Calculated properties

At the SCAN+rVV10 level, FrLaS2 (P6_3/mmc) shows an orientationally averaged effective hole mass (harmonic average) of 1.001 m₀.
According to r²SCAN, Ca3Zn3S5Se (P3m1) has an orientationally averaged effective hole mass (harmonic average) of 0.475 m₀.
At the AM05 level, Pb2ZnSeS2 (C2/c) (remark: doubtful) shows an orientationally averaged effective hole mass (harmonic average) of 0.334 m₀.
At the HSE06 level, KLiZrF6 (P312) (remark: doubtful) shows an orientationally averaged effective hole mass (harmonic average) of 7.581 m₀.
According to r²SCAN, Li2AlGaSe4 (I-4) has an orientationally averaged effective hole mass (harmonic average) of 0.557 m₀.
At the PBEsol level, Ga4AlN5 (I-4) shows an orientationally averaged effective hole mass (harmonic average) of 0.428 m₀, a shear modulus (VRH average) of 107.9 GPa, an E_VRH of 272.4 GPa, a stiffness matrix element C11 of 307.5 GPa and a stiffness matrix element C12 of 115.6 GPa.
At the r²SCAN level, PoGa2Se4 (I4/m) shows an orientationally averaged effective hole mass (harmonic average) of 0.835 m₀.
At the r²SCAN level, Ca2Al3InO8 (Pm) (remark: doubtful) shows an orientationally averaged effective hole mass (harmonic average) of 1.450 m₀.